crystal	symmetry	method	result
triclinic (C6H8N2)(C6Br2F4)	#2	r2SCAN+rVV10	elastic shear modulus 5.7 GPa; E 15.0 GPa; ν 0.32; ρ_calc 2.14 g/cm3; bulk modulus 12.7 GPa; elastic anisotropy (universal index) 8.0
orthorhombic MgIr6Al5	#71	DFT-r2SCAN	theoretical band-gap energy 0.00 eV
Ba8Ru3N8	C2/m	DFT-r2SCAN	occupation n_5p per Ba atom 6.0; mean energy of the filled barium 5p states measured from the Fermi level -13.90 eV; occupation n_4d per Ru atom 6.5; mean energy of the filled ruthenium 4d states measured from the Fermi level -3.81 eV; occupation n_2p per N atom 4.3; mean energy of the filled nitrogen 2p states measured from the Fermi level -3.71 eV
tetragonal MgTiIn2	#123	DFT-r2SCAN	ε2^inter(3 eV) 21; ε2^inter(5 eV) 9.2
CeBr2Cl2	P2/c	DFT-HSE06	theoretical band-gap energy 2.18 eV
La3YGa4	P4/mmm	DFT-r2SCAN	heat of formation -0.63 eV atom⁻¹
trigonal SrZrTeO6	#149	DFT-r2SCAN	in-plane electron effective mass m*ab 0.53 m0; me* along c 0.91 m0
monoclinic C8H14N2O9Sr	#15	r2SCAN+rVV10	occupation n_2p per C atom 2.3; band center ε_2p − E_VBM of occupied C states -5.51 eV; occupation n_2p per O atom 4.8; band center ε_2p − E_VBM of occupied O states -2.92 eV; occupation n_2p per N atom 3.1; band center ε_2p − E_VBM of occupied N states -4.63 eV